First-principles data

V2N (vanadium nitride) (P-31m), O at a vacancy trap on the N sublattice, the lowest of the inequivalent N sites, O coordinated by 6 V, vacancy formation included, O supplied by H2O releasing H2, removed N to the pure element by PBEsol on rescaled r2SCAN geometries (remark: not checked against measurements) -> solution energy without ZPE correction 1.98 eV, solution energy including r2SCAN zero-point energy 1.77 eV
single interstitial W atom in a-Zr2Al2O7, q = +5, midgap Fermi level, mean over the most stable site in each supercell by r2SCAN meta-GGA (remark: not checked against measurements; a learned potential made the glass) -> solution energy with respect to elemental bulk W 1.76 eV, solution energy relative to a free W atom -6.17 eV
Ru2Al3 (I4/mmm), Ni on Ru's site, rich limits set by the pure elements or spontaneous vacancies, ignoring other compounds by PBEsol on r2SCAN geometries (remark: not checked against measurements) -> dissolution energy of Ni from bulk Ni (Ru-rich) 0.24 eV, dissolution energy of Ni from bulk Ni (Al-rich) -1.43 eV
an extra W atom in amorphous Si4O5N2, charge +1, Fermi level at mid-gap, mean over cells' lowest sites by r2SCAN meta-GGA (remark: not checked against measurements; a learned potential made the glass) -> solution energy with respect to elemental bulk W 4.62 eV, solution energy relative to a free W atom -3.31 eV